Simulation summary

## vapor-phase conversion of Nb(CH3O)5 and AlCl3 into Nb(CH3O)4Cl and Al(CH3O)Cl2 by exchange of ligands
ωB97X-D3(BJ) results
Nb–O bond distance (reacting bond, first reactant): 1.90 Å
MBO(Nb–O) for the reacting bond in the first reactant: 0.96
q_Hirshfeld(Nb) in the first reactant: 1.00 e
d(Al–Cl) of the reacting bond in the second reactant: 2.07 Å
Al–Cl Mayer bond order in the second reactant (reacting bond): 1.27
net atomic charge of Al in the second reactant from Hirshfeld analysis: 0.54 e